First-principles data

r2SCAN+rVV10 predicts that a full inhibitor layer of methoxytrimethylsilane (bound by SiMe3(OMe) + H* → SiC3H9* + CH4O) on amorphous Al2O3 with 7.2 OH per nm² (1.11 nm² cell, 2.7 molecules per nm²) (remark: one patch of a glass that a learned potential made; sensitive to the site; the slab has a lower form; this layer may not form) has a highest occupied state of the slab referenced to the vacuum level of -6.46 eV and a slab CBM position on the absolute (vacuum) energy scale of -2.38 eV.
r2SCAN+rVV10 predicts that initially bare monoclinic HfO2(-111), after adsorbing 0.8 HCl per nm² (1.31 nm² cell) has an E_VBM − E_vac of the slab of -6.94 eV and a vacuum-aligned CBM energy of the slab of -2.45 eV.
r2SCAN+rVV10 predicts that the etch step (*Si)2SiCl2 → the surface without it + SiCl2(g) (SiCl2 leaving; once the site has reacted with 1 Cl2) on Cl-covered Si0.5Ge0.5(100) surface (2×1, 1 Cl on each dimer atom) (Si site, nearest neighbors before the step: Cl 2.04 Å, Cl 2.06 Å, Si 2.33 Å, Si 2.33 Å, bond broken: 2.33 Å, cell area: 1.22 nm²) (remark: includes the strain of a crowded layer; its k-points omit Γ, so the gap may be too wide; one random arrangement of the alloy) has an E_HOMO (slab, before reaction, vs. vacuum) of -6.28 eV, a pre-reaction lowest unoccupied energy level of the slab with respect to vacuum of -4.85 eV, a highest occupied eigenvalue of the reacted slab, referenced to the vacuum level, with no gas-phase products present of -6.37 eV and a lowest unoccupied orbital energy ε_LUMO of the slab relative to E_vac (post-step, any volatile product removed) of -5.58 eV.
r2SCAN+rVV10 gives the etch step *ZnF2 + HCl(g) → *ZnF2-Cl + H (on 1 F) (HCl splitting its H-Cl bond) on fluorinated wurtzite ZnO(0001), with 5.6 bridging F per nm² (1.08 nm² slab model) (remark: the polar slab has an unscreened field) an E_HOMO (slab, before reaction, vs. vacuum) of -6.82 eV and a pre-reaction lowest unoccupied energy level of the slab with respect to vacuum of -5.23 eV.
r2SCAN+rVV10 predicts that the etch step (*O)2SiCl2 + HF(g) → (*O)SiCl2F + *OH (HF breaking the Si-O back bond; once the site has reacted with 1 HCl) on α-cristobalite SiO2(101) with 4.9 single silanols per nm² (1.63 nm² cell) has an E_HOMO (slab, before reaction, vs. vacuum) of -8.18 eV, a pre-reaction lowest unoccupied energy level of the slab with respect to vacuum of -1.59 eV and a change in outward dipole moment per cell from the initial surface to the transition state of -0.13 e Å.
r2SCAN+rVV10 gives the etch step (*Si)2(*SiH)Si(CH3) + HF(g) → (*Si)2SiF(CH3) + *SiH2 (HF breaking the Si-Si dimer bond) on Si(100)-(2×1), with one H on each dimer atom (1.18 nm² cell) (remark: its k-points omit Γ, so the gap may be too wide) an E_HOMO (slab, before reaction, vs. vacuum) of -5.09 eV and a pre-reaction lowest unoccupied energy level of the slab with respect to vacuum of -3.41 eV.
r2SCAN+rVV10 predicts that an inhibitor layer of 3-hexyne (bound by hexyne + H* → C6H11*) on amorphous Ta2O5 with 4.7 OH per nm² (1.27 nm² cell, 0.8 molecules per nm²) (remark: one patch of a glass that a learned potential made; the slab has a lower form; this layer may not form) has a highest occupied state of the slab referenced to the vacuum level of -5.19 eV and a slab CBM position on the absolute (vacuum) energy scale of -3.04 eV.
r2SCAN+rVV10 predicts that a neutral Ga atom on Al's site in H-covered AlN(0001)-2×2 with N adatoms (lateral cell size 1.00 nm²) (remark: its k-points omit Γ, so the gap may be too wide) has a highest occupied level of the slab (with Ga in the third atomic layer, relative to vacuum) of -6.34 eV, a lowest unoccupied level of the slab (with Ga in the third atomic layer, relative to vacuum) of -2.12 eV, a highest occupied level of the slab (with Ga in the fifth atomic layer, relative to vacuum) of -6.34 eV and a lowest unoccupied level of the slab (with Ga in the fifth atomic layer, relative to vacuum) of -2.00 eV.
r2SCAN+rVV10 predicts that the etch step (*Ge)2(*GeCl)GeCl + NH3(g) → (*Ge)2(*GeCl)Ge(NH2) + HCl(g) (NH3 replacing Cl) on dimerized Ge(100)-(2×1) with one terminal Ge-Cl bond per dimer atom (1.28 nm² slab model) (remark: its k-points omit Γ, so the gap may be too wide) has an E_HOMO (slab, before reaction, vs. vacuum) of -6.41 eV, a pre-reaction lowest unoccupied energy level of the slab with respect to vacuum of -5.10 eV, a highest occupied eigenvalue of the reacted slab, referenced to the vacuum level, with no gas-phase products present of -6.15 eV and a lowest unoccupied orbital energy ε_LUMO of the slab relative to E_vac (post-step, any volatile product removed) of -4.81 eV.
r2SCAN+rVV10 gives the etch step (*N)3SiF + HF(g) + HF(g) → (*N)2SiF2 + *NH + HF(g) (HF breaking the Si-N back bond, with a second HF as the proton's relay) on a-Si3N4 with 4.3 NH2/nm² and 4.3 NH/nm² (site: Si, initial bonds: F 1.61 Å, N 1.74 Å, N 1.74 Å, N 1.75 Å, bond broken: 1.74 Å, cell area: 1.16 nm²) (remark: its edge-sharing tetrahedra may be unusually reactive; one patch of a glass that a learned potential made; one site of one small amorphous model; the surface is metastable, as it has a lower form) a highest occupied eigenvalue of the reacted slab, referenced to the vacuum level, with no gas-phase products present of -4.90 eV, a lowest unoccupied orbital energy ε_LUMO of the slab relative to E_vac (post-step, any volatile product removed) of -0.89 eV and a post-reaction outward dipole of the simulation cell minus that of the pre-reaction surface (any gas-phase product excluded) of -0.14 e Å.
r2SCAN+rVV10 gives the etch step HF(g) → F (on 1 In) + H (on 1 O) (HF splitting its H-F bond, starting over In and O) on bixbyite In2O3(111) after fluorination to 3.4 bridging F atoms per nm² (1.78 nm² slab model) an E_HOMO (slab, before reaction, vs. vacuum) of -7.26 eV, a pre-reaction lowest unoccupied energy level of the slab with respect to vacuum of -5.52 eV and a change in outward dipole moment per cell from the initial surface to the adsorbed products of -0.21 e Å.
r2SCAN+rVV10 predicts that the etch step HBr(g) → Br (on 1 Ga) + H (on 1 OH) (HBr splitting its H-Br bond, starting over Ga and O) on hydroxylated β-Ga2O3(010), with 5.8 terminal OH and 5.8 bridging OH per nm² (1.37 nm² slab model) has an E_HOMO (slab, before reaction, vs. vacuum) of -6.92 eV, a pre-reaction lowest unoccupied energy level of the slab with respect to vacuum of -3.52 eV and a change in outward dipole moment per cell from the initial surface to the adsorbed products of -0.13 e Å.
r2SCAN+rVV10 gives the reaction AlCH3(g) → AlCH3* (adsorption of a growth species) on clean (11-20) AlN (lateral cell size 1.07 nm²) (remark: its k-points omit Γ, so the gap may be too wide) a highest occupied level of the slab (before adsorption, relative to vacuum) of -6.05 eV, a lowest unoccupied level of the slab (before adsorption, relative to vacuum) of -2.03 eV, a highest occupied level of the slab (with the molecule adsorbed, relative to vacuum) of -4.94 eV and a lowest unoccupied level of the slab (with the molecule adsorbed, relative to vacuum) of -2.21 eV.
r2SCAN+rVV10 predicts that initially bare anatase TiO2(101), after adsorbing 0.9 HCl per nm² (1.16 nm² cell) has an E_VBM − E_vac of the slab of -7.84 eV and a vacuum-aligned CBM energy of the slab of -5.27 eV.